Calculated properties

When gaseous InCl(NEt2) (name: chloro(diethylamido)indium) is calculated with r2SCAN-D4//ωB97X-D3(BJ) (remark: not checked against measurements), the vertical ionization energy is 8.07 eV, the vertical electron affinity is 1.36 eV, the adiabatic electron affinity is 2.34 eV and the anion vertical detachment energy is 2.79 eV.
When gaseous ZrCp2Me2 (name: bis(cyclopentadienyl)dimethylzirconium) is calculated with r2SCAN-D4//ωB97X-D3(BJ) (remark: not checked against measurements), the vertical ionization energy is 8.10 eV, the adiabatic ionization energy is 7.52 eV, the adiabatic electron affinity is 0.26 eV and the anion vertical detachment energy is 0.45 eV.
We ran CCSD(T)//ωB97X-D3(BJ) on gaseous NbO2Br (name: bromodioxoniobium) (remark: not checked against measurements) and found that its vertical ionization energy is 11.14 eV, its adiabatic ionization energy is 10.76 eV, its vertical electron affinity is 2.24 eV, its adiabatic electron affinity is 2.48 eV and its anion vertical detachment energy is 2.55 eV.
We ran B2GP-PLYP-D3(BJ)//ωB97X-D3(BJ) on gaseous GeMe3 (name: trimethylgermanium) (remark: not checked against measurements) and found that its vertical ionization energy is 7.25 eV, its adiabatic ionization energy is 6.25 eV, its vertical electron affinity is 0.47 eV, its adiabatic electron affinity is 1.16 eV and its anion vertical detachment energy is 1.69 eV.
We ran B2GP-PLYP-D3(BJ)//ωB97X-D3(BJ) on gaseous MgCl(OH) (name: chloro(hydroxo)magnesium) (remark: not checked against measurements) and found that its vertical ionization energy is 11.27 eV, its adiabatic ionization energy is 10.85 eV, its vertical electron affinity is 0.19 eV, its adiabatic electron affinity is 0.66 eV and its anion vertical detachment energy is 1.33 eV.
We ran r2SCAN-D4//ωB97X-D3(BJ) on gaseous IrCp(CO) (name: carbonyl(cyclopentadienyl)iridium) (remark: not checked against measurements; a ground state's spin is unsure) and found that its vertical ionization energy is 7.27 eV, its adiabatic ionization energy is 7.08 eV, its vertical electron affinity is 1.28 eV and its adiabatic electron affinity is 1.61 eV.
When gaseous GeH3(NHtBu) (name: (tert-butylamino)germane) is calculated with B2GP-PLYP-D3(BJ)//ωB97X-D3(BJ) (remark: not checked against measurements), the vertical ionization energy is 8.56 eV and the adiabatic ionization energy is 7.97 eV.
We ran r2SCAN-D4//ωB97X-D3(BJ) on gaseous Zn(OiPr)2 (name: diisopropoxozinc) (remark: not checked against measurements) and found that its vertical ionization energy is 8.70 eV, its adiabatic ionization energy is 8.48 eV, its adiabatic electron affinity is 0.51 eV and its anion vertical detachment energy is 1.86 eV.
We ran CCSD(T)//ωB97X-D3(BJ) on gaseous ScEtCl2 (name: dichloro(ethyl)scandium) (remark: not checked against measurements) and found that its vertical ionization energy is 9.36 eV, its adiabatic ionization energy is 8.50 eV, its vertical electron affinity is 0.65 eV, its adiabatic electron affinity (the anion is rearranged) is 1.08 eV and its anion vertical detachment energy (the anion is rearranged) is 1.51 eV.
When gaseous SiF2 (name: silicon difluoride) is calculated with PBE0-D3(BJ)//ωB97X-D3(BJ), the vertical ionization energy is 11.04 eV and the adiabatic ionization energy is 10.61 eV.
We ran B2GP-PLYP-D3(BJ)//ωB97X-D3(BJ) on gaseous InH(NMe3) (name: hydrido(trimethylamine)indium) (remark: not checked against measurements) and found that its vertical ionization energy is 6.87 eV and its adiabatic ionization energy is 6.65 eV.
When gaseous NiI (name: nickel monoiodide) is calculated with B2GP-PLYP-D3(BJ)//ωB97X-D3(BJ) (remark: not checked against measurements; the double hybrid and the other functionals disagree; includes a large, rough spin-orbit shift; an electronic state is unsure), the vertical ionization energy is 9.28 eV.